DFT results

Calculations on Ru2LaZnGe2 (space group P4mm, tetragonal) with GGA-PBEsol yield a density of states within about 0.2 eV of the Fermi level of 0.426 states/eV per atom, a shear modulus (Hill average) of 21.21 GPa, a Young's modulus (Hill average) of 59.31 GPa, an elastic constant C11 of 197.8 GPa, an elastic constant C12 of 73.93 GPa and an elastic constant C13 of 56.84 GPa.
With GGA-PBEsol, we obtain for AuTa4 (space group I4/m, tetragonal) (under biaxial strain of +1% in the (110) plane) a density of states within about 0.2 eV of the Fermi level of 0.865 states/eV per atom, an energy relative to the unstrained cell of 2.942 meV/atom and a mean in-plane stress, positive in tension of 2.627 GPa.
Calculations on In3Mg2 (space group R-3m, rhombohedral) with AM05 (remark: doubtful) yield a density of states within about 0.2 eV of the Fermi level of 0.375 states/eV per atom.
With r2SCAN+SOC, we obtain for Zn2AuBa (space group R3m, rhombohedral) a density of states within about 0.2 eV of the Fermi level of 0.497 states/eV per atom and a mean Fermi velocity of 5.856 10⁵ m/s.
Calculations on AlGa (space group P-6m2) (on the lattice of MgGa) with HSE06 hybrid DFT yield a density of states within about 0.2 eV of the Fermi level of 0.373 states/eV per atom and a mean Fermi velocity of 17.08 10⁵ m/s.
Calculations on Pb2La (space group I41/amd, tetragonal) with DFT-LDA yield a density of states within about 0.2 eV of the Fermi level of 0.477 states/eV per atom.
Calculations on Ti2Ta3 (space group I4/mmm, tetragonal) with DFT-LDA yield a density of states within about 0.2 eV of the Fermi level of 1.948 states/eV per atom.
With r2SCAN meta-GGA, we obtain for In2Pd3S2 (space group R-3m, rhombohedral) a density of states within about 0.2 eV of the Fermi level of 0.401 states/eV per atom.